## KBi₃ (space group Pm3̄m)
DFT-PBEsol results
logarithmically averaged phonon energy ħω_log including SOC: 4.4 meV
λL (clean limit, with SOC): 71 nm
ξ_clean (incl. spin-orbit coupling): 20 nm
Fermi-surface variation of the superconducting energy gap Δ, spin-orbit interaction included: 15 %
electron–phonon coupling constant times mean square phonon energy, including spin–orbit coupling: 62 meV²

## InSe (space group R3m)
HSE06+D3 results
calculated direct band gap: 1.13 eV
crystallographic density Dx: 5.72 g/cc
E_hull (compound itself excluded from the hull): 7 meV/atom
measured: smallest direct gap = 1.35 eV (rhombohedral), density = 5.59 g/cm³ (rhombohedral)

## TaV2Re2 (space group I4/mmm), no spin
DFT-r2SCAN results
crystallographic density Dx: 14.83 g/cc
atomisation energy per atom: 6.81 eV per atom
D(EF): 0.31 per eV per atom

## post-perovskite Fe₂O₃
r2SCAN+U with independent particles and r2SCAN+U's gap, at long wavelengths results
zero-frequency birefringence at the independent-particle level: 0.262
n(0) (IPA): 2.75
measured: Fe2O3 (haematite, R-3c): size of the birefringence = 0.28 (at 589 nm); Fe2O3 (α, R-3c): refractive index = 3.05 (at 500 nm, interference layer reflectometry)

## Ag2MgGeTe4 (space group I-4)
derived from AMSET without the carriers' screening of phonons (r2SCAN's bands fitted to HSE06's, with spin-orbit coupling), and from the phonons' Boltzmann equation (r2SCAN) results
peak p-type ZT at 900 K with the lattice thermal conductivity scaled from 300 K: 2.43

## Sr₂N (0001) (space group R3̄m)
DFT-r2SCAN results
work function Φ: 3.32 eV

## CuZnSe2 (space group P-4m2)
DFT-r2SCAN results
bulk modulus: 70 GPa

## Ni₃O₄ (space group Cmmm)
Boltzmann equation in r2SCAN+U results
remark: without scattering by spins
ratio of maximum to minimum directional lattice thermal conductivity at 300 K from the Boltzmann transport equation with r2SCAN+U: 2.04
κ_lat along the lowest-conductivity axis (T = 300 K, BTE, r²SCAN+U): 17.40 W/m-K
κl,avg (300 K, phonon BTE, r2SCAN+U): 23.74 W/m-K

## Nb4C3S2 (space group P-3m1)
r2SCAN+rVV10 results
V/N: 13.7 Å³ per atom

## BaSrAgInP₂H₂ (space group Pmna)
DFT-r2SCAN results
shear modulus of elasticity: 27 GPa
Young's modulus (Y): 67 GPa

## Zn₄Sb₇AsO₁₆ (space group Pm)
DFT-HSE06 results
calculated energy gap: 3.56 eV

## Ru₄OsGa₅Al₅ (space group I4)
DFT-r2SCAN results
bulk modulus: 188 GPa

## NaAgCo₂O₄ (space group P3̄m1)
r2SCAN+U results
V/N: 10.1 Å³ per atom

## LaAlSiO (space group P4/nmm)
DFT-HSE06 results
V/N: 19.3 Å³ per atom

## CoMn2GeTe2 (space group P63/mmc)
DFT-r2SCAN results
remark: the magnetic order is undecided
highest magnetic moment on any atom: 3.77 Bohr magnetons
magnetization: 0.76 T
magnitude of the spin polarisation of the Fermi-level density of states: 15 %
energy change from FM to the most stable non-FM ordering: 0.4 meV per magnetic atom

## BiAsO₃ (010) (space group Cc)
DFT-r2SCAN results
surface formation energy: 0.53 J/m2

## CdSnP₂ chalcopyrite, temperature: 300, mass of: Cd, mass: 65.4
Boltzmann equation in r2SCAN+rVV10, with Cd's mass set to 65.4 results
relative coherence contribution to the lattice thermal conductivity at 300 K (BTE, r2SCAN, one element's mass changed): 0.71 %
4-phonon to total scattering rate ratio τ_4ph⁻¹/τ_tot⁻¹ for heat-carrying modes with one element's mass rescaled (phonon BTE, r2SCAN, 300 K): 21.5 %
mean free path above which phonons carry half of the heat at 300 K (Boltzmann transport equation, r²SCAN, altered mass for one element): 335.7 nm
lattice thermal conductivity along the a axis at 300 K from the Boltzmann transport equation in r2SCAN with the atomic mass of one element changed: 23.03 W/m-K
b-axis lattice thermal conductivity at 300 K (BTE, r2SCAN) with the atomic mass of one element changed: 23.03 W/m-K
κph ∥ c (300 K, phonon BTE, DFT-r2SCAN, modified mass for one element): 24.71 W/m-K

## PbGa₄S₄ (111) (space group Pa3̄)
DFT-r2SCAN results
ionization potential (IP): 5.99 eV

## SnTa₂O₆ (0001) (space group P3̄1m)
r2SCAN+rVV10 results
ionization potential (IP): 5.55 eV

## GeAs3 (space group R-3m)
DFT-r2SCAN results
net magnetization: 0.00 μB/atom

## Er2Mo2O7 (space group I41/a)
r2SCAN+U results
fully quasiharmonic direction-averaged coefficient of linear thermal expansion at 300 K (r²SCAN+U): 10.9 ppm/K
fraction of the positive contribution to thermal expansion canceled by modes with negative Grüneisen parameters at 300 K (r2SCAN+U): 0.00 %

## Ra₆Pt₂TlBi (space group Pmn2₁)
r2SCAN+rVV10 results
crystallographic density Dx: 8.44 g/cc
E_hull (compound itself excluded from the hull): 30 meV/atom
atomisation energy per atom: 3.38 eV per atom
D(EF): 0.36 per eV per atom

## YScSi₂O₄N₂ (space group C2/c)
DFT-r2SCAN results
V/N: 11.3 Å³ per atom

## NaCoPtO₄ (space group P4₁22)
DFT-HSE06 results
calculated energy gap: 3.69 eV

## NaAu (space group Fm3̄m)
r2SCANh results
calculated energy gap: 1.61 eV

## Ni₃Si (111) (space group Pm3̄m), non-spin-polarized
DFT-r2SCAN results
work function Φ: 5.08 eV

## BaSnGe (space group Pnma)
DFT-r2SCAN results
crystallographic density Dx: 5.25 g/cc
E_hull (compound itself excluded from the hull): 72 meV/atom
atomisation energy per atom: 3.65 eV per atom

## GaAlTe₅ (space group Cm)
DFT-HSE06 results
calculated energy gap: 1.05 eV

## CsAlS₂ (space group C2/c), temperature: 300
DFT-r2SCAN results
c-axis lattice thermal conductivity at 300 K from the Boltzmann transport equation with r2SCAN: 0.78 W/m-K

## NaBiSb (space group P6̄m2)
r2SCAN, intrinsic part, bands filled at 300 K results
intrinsic spin Hall conductivity calculated with r²SCAN: 331 ħ/e S/cm
SHC for spin along the spin-current direction (r2SCAN): 283 ħ/e S/cm

## Ca₄IrIn (space group C2/c)
r2SCAN, for the best-conducting or the mean polarisation results
remark: above a zero of ε1 at 0.46 eV that is too damped to count
ħω_p of the lowest plasmon (most conductive polarisation or polarisation average): 10.54 eV

## zinc-blende MgSe (space group F4̄3m), temperature: 300
DFT-r2SCAN results
largest principal value of the r2SCAN BTE lattice thermal conductivity tensor at 300 K: 26.83 W/m-K
r2SCAN-BTE orientationally averaged lattice thermal conductivity at 300 K in the isotopically pure limit: 29.77 W/m-K
Γ_4ph/Γ_total of heat-carrying phonons at 300 K (r2SCAN, BTE): 15.9 %
κ-weighted median phonon MFP (r2SCAN, BTE, 300 K): 89.1 nm
κL along a at 300 K (BTE, r2SCAN): 26.83 W/m-K
b-axis lattice thermal conductivity at 300 K from the Boltzmann transport equation with r2SCAN: 26.83 W/m-K